Relaxed structures from a DFT study of these cases:
- bulk polar (Pca21) HfO2; stress-free
- bulk hcp Ru; stress-free
- a shorted capacitor of polar (Pca21) HfO2 (001) between Ru(0001) electrodes; 8 cation planes thick, hcp Ru strained to fit the film, abrupt single-domain model

They can include metastable forms, forms that only their symmetry keeps from distorting, and reference structures, such as a clean host or a free molecule. Many lattices were held, and may come from another functional. Learned potentials proposed many of the starting structures, and made any amorphous part.

A periodic stack of film and electrode (48 Hf, 96 O and 78 Ru atoms), relaxed in r2SCAN+rVV10 with its third lattice vector free:
222
Lattice="5.2214 5.0118 0 -5.2214 10.0236 0 0.091 2.204 33.7955" pbc="T T T"
Hf 2.496 7.516 0.024
Hf -0.142 9.685 0.006
O 3.424 5.766 0.533
O -1.838 5.755 0.591
O 0.774 6.417 0.647
O 0.773 11.399 0.645
O -1.829 10.784 0.699
O 0.762 1.388 0.964
O -1.202 13.409 1.01
O -3.786 8.833 1.158
O 1.403 8.822 1.245
O -1.204 3.398 1.311
O 1.375 3.766 1.255
O -1.208 8.367 1.258
Hf 2.838 4.795 2.4
Hf 0.168 12.444 2.39
Hf -2.412 4.806 2.49
Hf 0.211 7.43 2.493
Hf -2.418 9.806 2.495
Hf 0.2 2.48 2.622
O 1.984 6.487 3.134
O 1.942 11.515 3.142
O -0.663 5.755 3.181
O 4.526 5.769 3.193
O -0.655 10.769 3.172
O -3.265 11.484 3.266
O -1.368 13.431 3.647
O -1.363 8.437 3.748
O -3.997 8.819 3.687
O 1.256 8.826 3.74
O -1.365 3.445 3.789
O 1.282 3.871 3.771
Hf -0.147 4.793 5.038
Hf -2.772 7.473 4.987
Hf 2.466 7.469 5.015
Hf -0.148 9.792 5.007
Hf -2.736 12.5 5.018
Hf -0.141 14.813 4.976
O 0.701 1.5 5.671
O -1.909 5.769 5.681
O 3.322 5.761 5.689
O 0.706 6.512 5.67
O -1.889 10.783 5.7
O 0.711 11.505 5.682
O -3.811 8.851 6.238
O -1.191 13.449 6.231
O -1.211 3.417 6.279
O 1.406 3.836 6.28
O -1.208 8.426 6.263
O 1.406 8.845 6.262
Hf 0.204 2.462 7.526
Hf 2.819 4.8 7.523
Hf 0.195 7.479 7.525
Hf -2.408 9.797 7.522
Hf 2.807 9.802 7.526
Hf 0.203 12.481 7.511
O -0.642 5.749 8.175
O 4.577 5.76 8.197
O 1.963 6.511 8.183
O -0.648 10.768 8.194
O -3.26 11.517 8.19
O 1.955 11.518 8.195
O -1.346 3.418 8.785
O 1.266 3.834 8.791
O -1.352 8.42 8.785
O -3.962 8.845 8.773
O 1.261 8.848 8.778
O -1.345 13.437 8.768
Hf -0.145 4.789 10.033
Hf -2.775 7.468 10.044
Hf 2.467 7.483 10.036
Hf -0.151 9.798 10.039
Hf -2.753 12.494 10.033
Hf -0.149 14.81 10.039
O 0.71 1.498 10.716
O -1.918 5.737 10.659
O 3.3 5.741 10.669
O 0.691 6.527 10.671
O -1.934 10.753 10.676
O 0.678 11.522 10.704
O -1.205 3.409 11.301
O 1.401 3.842 11.314
O -1.222 8.423 11.308
O -3.851 8.844 11.294
O 1.403 8.861 11.29
O -1.213 13.432 11.306
Hf 2.82 4.82 12.538
Hf 0.224 7.465 12.526
Hf -2.448 9.805 12.511
Hf 2.837 9.824 12.536
Hf 0.219 2.483 12.556
Hf 0.204 12.478 12.584
O -0.579 5.71 13.105
O 4.615 5.733 13.126
O 2.022 6.592 13.112
O 2.033 11.601 13.085
O -0.68 10.722 13.159
O -3.22 11.544 13.243
O 1.3 3.885 13.85
O -1.361 8.428 13.845
O 3.921 8.427 13.833
O -3.938 8.898 13.843
O 1.288 8.904 13.797
O -1.339 13.432 13.831
Hf -0.188 9.738 14.985
Hf -0.231 14.875 15.023
Hf -0.151 4.835 15.06
Hf -2.788 7.479 15.061
Hf 2.436 7.556 15.055
Hf -2.816 12.569 15.084
O 0.587 11.613 15.252
O -1.984 5.683 15.419
O 3.196 5.76 15.476
O 0.596 6.681 15.467
O -4.532 11.568 15.572
O -1.641 10.981 16.079
O 1.279 3.882 16.409
O 3.92 8.435 16.386
O -1.341 8.488 16.415
O 1.283 9.003 16.36
O -1.418 13.566 16.365
O 1.171 13.907 16.371
Hf -0.041 12.286 17.089
Hf 2.835 9.959 17.44
O 1.974 11.785 17.427
Hf 0.119 2.411 17.548
Hf 2.696 4.977 17.516
Hf 0.203 7.512 17.513
Hf -2.632 9.779 17.55
O -0.484 5.66 17.716
O 2.117 6.872 17.749
O 4.584 5.578 17.822
O -3.315 11.601 17.944
Ru 0.896 11.109 19.152
Ru -0.128 5.599 19.987
Ru 2.298 6.81 19.991
Ru -1.739 9.831 20.05
Ru -1.261 12.614 20.038
Ru -0.835 15.287 19.976
Ru -0.537 2.994 20.122
Ru 1.914 4.041 20.058
Ru -2.116 7.156 20.119
Ru 0.294 8.324 20.095
Ru -3.663 11.438 20.051
Ru 1.106 13.651 20.053
Ru 2.706 9.482 20.159
O 0.116 10.278 20.67
Ru 2.814 5.331 22.106
Ru 5.221 6.508 22.145
Ru 0.795 6.85 22.137
Ru -0.408 13.806 22.1
Ru 0.395 4.192 22.187
Ru -1.626 5.721 22.156
Ru 3.172 8.006 22.204
Ru -1.238 8.376 22.237
Ru -3.227 9.938 22.171
Ru -2.809 12.66 22.16
Ru 1.197 9.579 22.334
Ru -0.813 11.148 22.307
Ru 1.596 12.288 22.269
Ru -0.515 2.913 24.318
Ru 1.896 4.081 24.303
Ru -0.115 5.626 24.336
Ru 2.283 6.749 24.338
Ru -3.732 11.394 24.31
Ru 1.076 13.72 24.342
Ru -0.923 15.263 24.31
Ru -2.136 7.146 24.37
Ru 0.282 8.28 24.369
Ru 2.702 9.453 24.365
Ru -1.736 9.845 24.38
Ru 0.693 11.031 24.381
Ru -1.336 12.575 24.359
Ru 0.381 4.17 26.486
Ru 2.794 5.319 26.511
Ru -1.628 5.71 26.508
Ru 0.781 6.867 26.527
Ru 3.202 8.028 26.512
Ru -1.229 8.402 26.504
Ru 1.191 9.567 26.518
Ru -3.238 9.947 26.513
Ru -0.826 11.108 26.512
Ru -2.828 12.662 26.502
Ru -0.426 13.809 26.475
Ru -0.02 16.502 26.483
Ru 1.59 12.278 26.553
Ru 2.292 6.766 28.646
Ru -3.742 11.379 28.615
Ru 1.88 4.051 28.666
Ru -0.133 5.597 28.659
Ru -2.153 7.146 28.695
Ru 4.674 7.889 28.67
Ru 0.262 8.304 28.687
Ru 2.668 9.427 28.696
Ru -1.753 9.8 28.67
Ru 0.675 10.982 28.65
Ru -1.322 12.539 28.666
Ru 1.064 13.69 28.694
Ru -0.94 15.213 28.681
Ru 0.367 4.109 30.704
Ru -1.596 5.692 30.703
Ru 0.788 6.857 30.744
Ru 3.179 7.977 30.742
Ru -1.271 8.362 30.747
Ru -3.284 9.865 30.747
Ru -0.919 11.051 30.696
Ru -2.849 12.682 30.723
Ru -0.483 13.739 30.737
Ru -0.054 16.421 30.742
Ru 2.783 5.351 30.779
Ru 1.178 9.547 30.845
Ru 1.529 12.18 30.843
O -4.287 10.555 32.503
O 1.289 10.844 32.533
O -3.852 13.23 32.469
O 1.532 6.016 32.553
O -1.444 10.898 32.643
O -1.223 5.589 32.675
Hf -2.666 9.666 33.735
Hf 0.09 17.061 33.725
Hf 2.391 4.524 33.786
Hf -0.014 6.884 33.785
